Calculated properties

At the PBE+D3(BJ) level, Sn2TeSSe2 in Cm (1 + 1 superlattice) shows a mean distance from S to its 3 nearest neighbours of 2.652 Å and a mean distance from Te to its 3 nearest neighbours of 2.900 Å.